Calculated properties

| formula | case | functional | remark | core-level In 3d binding-energy shift (relative to its element's mean in the defect-free film) [eV] |
|---|---|---|---|---|
| In-Ga-Zn oxide (amorphous, 4:1:1 metal atomic ratio) | In atom (with a share of the trapped electrons; neighbours O at 2.07, 2.10 and 2.19 Å; nearest metal In at 2.66 Å; 1.47 Å from the defect) at an O vacancy (charge 0; the missing O was bonded to 3 In; nearest metals In at 1.5 Å, In at 2.3 Å, In at 2.8 Å, In at 3.8 Å and In at 3.9 Å) | r2SCAN ΔSCF | not checked against measurements; a learned potential made the glass; includes a lasting rearrangement of the glass | -0.05 |
| amorphous In-Zn-O with In:Zn = 1:1 | In atom (with a share of the trapped electrons; neighbours O at 2.14, 2.15 and 2.20 Å; nearest metal Zn at 2.71 Å; 1.45 Å from the defect) at an O vacancy (charge 0; the missing O was bonded to 1 In and 3 Zn; nearest metals In at 1.5 Å, Zn at 1.9 Å, Zn at 2.2 Å, Zn at 2.9 Å and Zn at 3.3 Å) | LAK ΔSCF on r2SCAN geometries | not checked against measurements; a learned potential made the glass | -0.29 |
| In-Ga-Zn oxide (amorphous, 1:3:6 metal atomic ratio) | In atom (neighbours O at 2.10, 2.20, 2.25 and 2.27 Å; H at 1.78 Å; nearest metal Zn at 2.95 Å; 1.78 Å from the defect) at an O vacancy holding one H (charge -1; as H on metal; the missing O was bonded to 1 In, 1 Ga and 2 Zn; nearest metals Zn at 1.5 Å, Ga at 1.7 Å, Zn at 2.0 Å, In at 2.6 Å and Ga at 3.5 Å) | HSE06 ΔSCF on r2SCAN geometries | not checked against measurements; a learned potential made the glass; metals trap two of the electrons, and in HSE06 such forms are almost never as stable as charge +1; without the cell's charged background, about 0.2 eV higher per unit of positive charge | -0.18 |